Calculated properties

DFT-HSE06 predicts that Cu2ZnCl4 (space group I-42m) has a calculated band gap of 3.2 eV.

DFT-r2SCAN predicts that Ni4Be3P (space group Im-3m, cubic) has a calculated band gap of 0.0 eV.

DFT-HSE06 gives AgCd3SeI5 (space group Cm, monoclinic) a calculated band gap of 2.5 eV.

DFT-HSE06 predicts that BaAlSiH (space group P3m1, trigonal) has a calculated band gap of 1.2 eV.